Computed values

PET-MAD-S 1.6 (machine-learned potential) run on WCrO₆ (P4cc) finished: ω_max(Γ) of the simulation cell = 1051 cm^-1
MACE-MPA-0 (machine-learned potential) run on ZrHfSiO₆ (P222₁), ordered P2221 structure with 100% unlike-atom pairs finished: ω_max(Γ) of the simulation cell = 942.0 cm^-1, total-energy difference E − E(ordered P2) = -0.090 meV atom⁻¹
MACE-MPA-0 (machine-learned potential) run on tetragonal CaTiO₃, in the SrTiO₃ lattice finished: ω_max(Γ) of the simulation cell = 752.7 cm^-1
MACE-MPA-0+D3(BJ) (machine-learned potential) run on Sr₂ZrHfO₆ (P4/mcc) finished: ω_max(Γ) of the simulation cell = 796.6 cm^-1, total-energy difference E − E(ordered I4/m) = 0.380 meV atom⁻¹
rigid-ion Morse (force field) run on TiSnSi₂O₈ (Pmmm) finished: ω_max(Γ) of the simulation cell = 1004 cm^-1, total-energy difference E − E(ordered Immm) = 26.61 meV atom⁻¹
SevenNet-0 (machine-learned potential) run on NaCrO₂ (C2/m) finished: ω_max(Γ) of the simulation cell = 486.1 cm^-1
PBEsol run on perovskite KZnF₃ finished: ω_max(Γ) of the simulation cell = 523.7 cm^-1
MACE-MPA-0 (machine-learned potential) run on GeRuSe₄ (Cmmm) finished: ω_max(Γ) of the simulation cell = 190.3 cm^-1
MACE-MPA-0 (machine-learned potential) run on AlSb (Immm) finished: ω_max(Γ) of the simulation cell = 191.2 cm^-1
PBE run on Ga3ScO6 (R32) finished: ω_max(Γ) of the simulation cell = 666.0 cm^-1, total-energy difference E − E(ordered R3) = 6.180 meV atom⁻¹
SevenNet-0 (machine-learned potential) run on TiV3O8 (Pmm2) finished: ω_max(Γ) of the simulation cell = 680.4 cm^-1, total-energy difference E − E(ordered Immm) = -1.512 meV atom⁻¹
rVV10 run on FeCl₂ (C2/m), in the MnCl₂ lattice finished: ω_max(Γ) of the simulation cell = 249.1 cm^-1, maximum local spin moment = 3.453 μB; vs experimental value: unstrained FeCl2 (R-3m): ordered moment 4.2 μB (for Fe, 4.2 K)